First-principles data

## Ti4IrAu in P4/mmm, (110) surface, 6.4 Å film
HSEsol results
remark: doubtful: it includes the strain energy of another functional's geometry
surface energy per unit area: 2.40 J m-2

## Pd6NiAg2Sn3 in C2/m
GGA-PBEsol results
ΔH_mix relative to Pd2NiSn (P4/mmm) and Pd2AgSn (P4/mmm): 8.213 meV atom⁻¹

## magnesium lead tin sulfide (MgPbSnS3) in P3m1, neutral Pb-site vacancy, 24 atoms per supercell
HSE results
theoretical max. energy gap near EF: 0.909 eV
theoretical HOMO-LUMO energy gap ΔEHL: 0.909 eV

## Hf-Ti-In compound HfTi2In in P4/mmm
BEEF-vdW results
volume: 19.4 Å^3/atom

## SnSi4C3Ge2 in P3m1
DFT-LDA results
density of electronic states g(E) within roughly 0.4 eV on either side of the Fermi level: 0.149 states/eV per atom

## K2NiF4-type CoK2F4, (001) slab, t_film = 6.5 Å
r²SCAN results
average nearest-neighbor distance: 2.223 Å
slab thickness between the outermost nuclei: 4.003 Å
shortest interatomic distance: 2.001 Å

## In-Sn compound InSn2, (001)-oriented film, thickness ~7 Å, Si replacing the outermost Sn atoms
HSE results
theoretical E_gap: 0.00 eV

## Ga4BP5 in R3m, (11-20) slab, t_film = 3.7 Å
HSE results
theoretical minimum direct band gap: 2.574 eV

## Cs3H2F in I4/mmm, (100) surface, 8.7 Å film
DFT-LDA results
surface energy per unit area: 0.34 J m-2

## Ba-Mg-Sn compound BaMg2Sn2 in P4/nmm, (100) slab, t_film = 9.7 Å
DFT-LDA results
remark: doubtful: it includes the strain energy of another functional's geometry
surface energy per unit area: 0.76 J m-2

## Ti2CSb in R-3m
rev-vdW-DF2 results
remark: doubtful: it includes the strain energy of another functional's geometry
formation energy from the elements: -0.68 eV/atom

## W3VS4Se4 in P3m1, neutral S vacancy (site 1 of 4), 36-atom cell
r²SCAN results
density of electronic states g(E) within roughly 0.4 eV on either side of the Fermi level: 0.113 states/eV per atom
spin polarization near the Fermi level: -39.67 %
net spin magnetic moment per cell: 2.846 Bohr magnetons
largest local spin magnetic moment μ_spin: 0.962 Bohr magnetons